First-principles data

Crystal & Case & Theory & Remark & Result \\
\hline
the aqueous reaction S(O)2(OH)(OOH) + H15FOSi10 (SMILES O[Si]1(F)[SiH]2[SiH2][SiH]3[SiH2][SiH]([SiH2]2)[SiH2][SiH]1[SiH2]3) → H2SO4 + H15FO2Si10 (SMILES O[Si]1(F)O[SiH]2[SiH2][SiH]3[SiH2][SiH]([SiH2]2)[SiH2][SiH]1[SiH2]3) & undissociated molecules at 1 mol/L in pure water, no explicit solvent & ωB97M-V/C-PCM//B3LYP-D4 & checked against only a few measurements & Δ_rG(25 °C) -540.3 kJ/mol \\
the aqueous reaction H2O2 + H12OSi6 (SMILES O[SiH]1[SiH2][SiH2][SiH2][SiH2][SiH2]1) → H2O + H12O2Si6 (SMILES O[SiH]1O[SiH2][SiH2][SiH2][SiH2][SiH2]1) & undissociated molecules at 1 mol/L in pure water, no explicit solvent & PBE0-D3(BJ)/SMD//B3LYP-D4 & checked against only a few measurements & Δ_rG(25 °C) -488.3 kJ/mol \\
transformation of SiF₃(NHCH₃) plus H₂O into CH₃(NH₂) plus SiF₃(OH) under aqueous conditions & undissociated molecules at 1 mol/L in pure water, no explicit solvent & LC-ωPBE-D3(BJ)/SMD//B3LYP-D4 & checked against only a few measurements & Δ_rG(25 °C) -33.9 kJ/mol \\
aqueous H₂O + Al(NH₂)₂(NH₃)(NHAl(NH₂)₂(NH₃)) reaction that gives Al(OH)(NH₂)₂(NH₃) + Al(NH₂)₃(NH₃) & undissociated molecules at 1 mol/L in pure water, no explicit solvent & ωB97M-V/SMD//B3LYP-D4 & checked against only a few measurements & Δ_rG(25 °C) -51.1 kJ/mol; ΔE_elec of reaction -23.9 kJ/mol \\
the aqueous reaction SiF2(CH3)(OSiH3) + HF → SiF3(CH3) + SiH3(OH) & undissociated molecules at 1 mol/L in pure water, no explicit solvent & r2SCAN-D4/SMD//B3LYP-D4 & checked against only a few measurements; the continuum hydrates HF too weakly & Δ_rG(25 °C) -25.9 kJ/mol \\
the aqueous reaction H3PO4 + Si(OH)3(OSc(OH)2(H2O)) → Sc(OH)2(OP(O)(OH)2)(H2O) + Si(OH)4 & undissociated molecules at 1 mol/L in pure water, no explicit solvent & DLPNO-CCSD(T)/CBS//B3LYP-D4 plus ωB97M-V/SMD solvation & checked against only a few measurements & Δ_rG(25 °C) -39.7 kJ/mol \\
the aqueous reaction Si(NH2)2(NHSiH3)2 + H2O2 → SiH3(NH2) + Si(NH2)2(OOH)(NHSiH3) & undissociated molecules at 1 mol/L in pure water, no explicit solvent & PBE0-D3(BJ)/SMD//B3LYP-D4 & checked against only a few measurements & Δ_rG(25 °C) -19.9 kJ/mol \\
HCl + Al(OH)₂(NHAlCl₂(H₂O))(H₂O) → Al(OH)₂(NH₂)(H₂O) + AlCl₃(H₂O) in aqueous solution & undissociated molecules at 1 mol/L in pure water, no explicit solvent & PBE0-D3(BJ)/SMD//B3LYP-D4 & checked against only a few measurements & Δ_rG(25 °C) -50.6 kJ/mol \\
transformation of SiH₂(CH₃)₂ plus H₂O₂ into SiH(OH)(CH₃)₂ plus H₂O under aqueous conditions & undissociated molecules at 1 mol/L in pure water, no explicit solvent & DLPNO-CCSD(T)/CBS//B3LYP-D4 plus ωB97M-V/SMD solvation & checked against only a few measurements & Δ_rG(25 °C) -441.8 kJ/mol \\
transformation of HF plus Cd(OH)(SH)(H₂O)₂ into H₂S plus CdF(OH)(H₂O)₂ under aqueous conditions & undissociated molecules at 1 mol/L in pure water, no explicit solvent & r2SCAN-D4/SMD//B3LYP-D4 & checked against only a few measurements; the continuum hydrates HF too weakly & Δ_rG(25 °C) 24.7 kJ/mol \\
transformation of CH₃C(O)OOH plus GeF₂(OH)(GeH₃) into CH₃COOH plus GeF₂(OH)(OGeH₃) under aqueous conditions & undissociated molecules at 1 mol/L in pure water, no explicit solvent & LC-ωPBE-D3(BJ)/SMD//B3LYP-D4 & checked against only a few measurements & Δ_rG(25 °C) -345.5 kJ/mol \\
aqueous H₂O₂ + Sn(OH)₃(OSnF(OH)₂) reaction that gives SnF(OH)₂(OOH) + Sn(OH)₄ & undissociated molecules at 1 mol/L in pure water, no explicit solvent & ωB97M-V/SMD//B3LYP-D4 & checked against only a few measurements & Δ_rG(25 °C) 17.9 kJ/mol; ΔE_elec of reaction 31.6 kJ/mol \\
transformation of HCl plus Al(OH)₂(AsH₂)(H₂O) into AsH₃ plus AlCl(OH)₂(H₂O) under aqueous conditions & undissociated molecules at 1 mol/L in pure water, no explicit solvent & ωB97M-V/SMD//B3LYP-D4 & checked against only a few measurements & Δ_rG(25 °C) -123.7 kJ/mol; ΔE_elec of reaction -121.5 kJ/mol \\
the aqueous reaction Si(OH)2(OSiH3)(C(CH3)3) + H3PO4 → Si(OH)2(C(CH3)3)(OP(O)(OH)2) + SiH3(OH) & undissociated molecules at 1 mol/L in pure water, no explicit solvent & ωB97M-V/SMD//B3LYP-D4 & checked against only a few measurements & Δ_rG(25 °C) 7.8 kJ/mol; ΔE_elec of reaction 1.2 kJ/mol \\
aqueous reaction H2O + H16GeO2Si9 (SMILES O[Si]1(O)[SiH]2[SiH2][SiH]3[SiH2][SiH]([SiH2]2)[SiH2][GeH]1[SiH2]3) → H18GeO3Si9 (SMILES O[Si](O)(O)[SiH]1[SiH2][SiH]2[SiH2][GeH2][SiH2][SiH]([SiH2]2)[SiH2]1) & undissociated molecules at 1 mol/L in pure water, no explicit solvent & r2SCAN-D4/SMD//B3LYP-D4 & checked against only a few measurements & Δ_rG(25 °C) -57.5 kJ/mol \\
reaction SiF₃(Si(GeH₃)₂(SiH₃)) + H₂O₂ ⟶ SiF₃(OSi(GeH₃)₂(SiH₃)) + H₂O (aqueous) & undissociated molecules at 1 mol/L in pure water, no explicit solvent & LC-ωPBE-D3(BJ)/SMD//B3LYP-D4 & checked against only a few measurements & Δ_rG(25 °C) -489.9 kJ/mol \\
transformation of H₂O₂ plus Si(OH)₃(OSiH₃) into H₂O plus Si(OH)₂(OOH)(OSiH₃) under aqueous conditions & undissociated molecules at 1 mol/L in pure water, no explicit solvent & LC-ωPBE-D3(BJ)/SMD//B3LYP-D4 & checked against only a few measurements & Δ_rG(25 °C) 27.2 kJ/mol \\
transformation of HCl plus AlCl₂(SbH₂)(H₂O) into AlCl₃(H₂O) plus SbH₃ under aqueous conditions & undissociated molecules at 1 mol/L in pure water, no explicit solvent & LC-ωPBE-D3(BJ)/SMD//B3LYP-D4 & checked against only a few measurements & Δ_rG(25 °C) -103.9 kJ/mol \\
solution-phase process SiF₃(N(CH₃)(SiH₃)) + HF → SiH₃(NHCH₃) + SiF₄ (solvent: water) & undissociated molecules at 1 mol/L in pure water, no explicit solvent & ωB97M-V/SMD//B3LYP-D4 & checked against only a few measurements; the continuum hydrates HF too weakly & Δ_rG(25 °C) -46.4 kJ/mol; ΔE_elec of reaction -39.8 kJ/mol \\
transformation of Cl₂ plus Si(OH)₂(SiH₃)₂ into SiCl(OH)₂(SiH₃) plus SiH₃Cl under aqueous conditions & undissociated molecules at 1 mol/L in pure water, no explicit solvent & LC-ωPBE-D3(BJ)/SMD//B3LYP-D4 & checked against only a few measurements & Δ_rG(25 °C) -391.1 kJ/mol \\
transformation of Si(OH)(NH₂)₃ plus H₂O₂ into NH₃ plus Si(OH)(NH₂)₂(OOH) under aqueous conditions & undissociated molecules at 1 mol/L in pure water, no explicit solvent & r2SCAN-D4/SMD//B3LYP-D4 & checked against only a few measurements & Δ_rG(25 °C) -37.2 kJ/mol \\
the aqueous reaction H2O2 + In(NH2)2(NH3)(NHIn(NH2)2(NH3)) → In(NH2)2(NH3)(OOH) + In(NH2)3(NH3) & undissociated molecules at 1 mol/L in pure water, no explicit solvent & ωB97M-V/C-PCM//B3LYP-D4 & checked against only a few measurements & Δ_rG(25 °C) -19.8 kJ/mol \\
transformation of HCl plus ZrF₃(NH₂) into NH₃ plus ZrF₃Cl under aqueous conditions & undissociated molecules at 1 mol/L in pure water, no explicit solvent & PBE0-D3(BJ)/SMD//B3LYP-D4 & checked against only a few measurements & Δ_rG(25 °C) -87.0 kJ/mol \\
the aqueous reaction H2O2 + W(O)2(OH)(NHW(O)2(OH)) → W(O)2(OH)(NH2) + W(O)2(OH)(OOH) & undissociated molecules at 1 mol/L in pure water, no explicit solvent & ωB97M-V/C-PCM//B3LYP-D4 & checked against only a few measurements & Δ_rG(25 °C) -34.5 kJ/mol \\
the aqueous reaction H3PO4 + GeF3(NH2) → NH3 + P(O)(OH)2(OGeF3) & undissociated molecules at 1 mol/L in pure water, no explicit solvent & LC-ωPBE-D3(BJ)/SMD//B3LYP-D4 & checked against only a few measurements & Δ_rG(25 °C) 25.0 kJ/mol \\
aqueous reaction H2O + H12OSi6 (SMILES O[SiH]1[SiH2][SiH2][SiH2][SiH2][SiH2]1) → SiH(OH)2(SiH2SiH2SiH2SiH2SiH3) & undissociated molecules at 1 mol/L in pure water, no explicit solvent & LC-ωPBE-D3(BJ)/SMD//B3LYP-D4 & checked against only a few measurements & Δ_rG(25 °C) -66.0 kJ/mol \\
HF + Ga(OH)₂(OGaCl₂(H₂O))(H₂O) → GaFCl₂(H₂O) + Ga(OH)₃(H₂O) in aqueous solution & undissociated molecules at 1 mol/L in pure water, no explicit solvent & LC-ωPBE-D3(BJ)/SMD//B3LYP-D4 & checked against only a few measurements; the continuum hydrates HF too weakly & Δ_rG(25 °C) 8.0 kJ/mol \\
aqueous H₂O + Si(OH)₃(Si(GeH₃)₃) reaction that gives Si(OH)₄ + SiH(GeH₃)₃ & undissociated molecules at 1 mol/L in pure water, no explicit solvent & ωB97M-V/SMD//B3LYP-D4 & checked against only a few measurements & Δ_rG(25 °C) -114.8 kJ/mol; ΔE_elec of reaction -93.2 kJ/mol \\
transformation of Br₂ plus Se(GeH₃)(GeH₂OH) into SeBr(GeH₃) plus GeH₂Br(OH) under aqueous conditions & undissociated molecules at 1 mol/L in pure water, no explicit solvent & DLPNO-CCSD(T)/CBS//B3LYP-D4 plus ωB97M-V/SMD solvation & checked against only a few measurements & Δ_rG(25 °C) -98.6 kJ/mol \\
transformation of CH₃C(O)OOH plus SiH₃(OH) into CH₃COOH plus SiH₂(OH)₂ under aqueous conditions & undissociated molecules at 1 mol/L in pure water, no explicit solvent & r2SCAN-D4/SMD//B3LYP-D4 & checked against only a few measurements & Δ_rG(25 °C) -432.1 kJ/mol \\
aqueous reaction Si(CH3)2(OSiH3)(CH=CH2) + HF → SiF(CH3)2(CH=CH2) + SiH3(OH) & undissociated molecules at 1 mol/L in pure water, no explicit solvent & ωB97M-V/C-PCM//B3LYP-D4 & checked against only a few measurements & Δ_rG(25 °C) -31.7 kJ/mol \\
transformation of H₂O₂ plus GeH(OH)(SiH₃)₂ into H₂O plus GeH(OOH)(SiH₃)₂ under aqueous conditions & undissociated molecules at 1 mol/L in pure water, no explicit solvent & r2SCAN-D4/SMD//B3LYP-D4 & checked against only a few measurements & Δ_rG(25 °C) 2.2 kJ/mol \\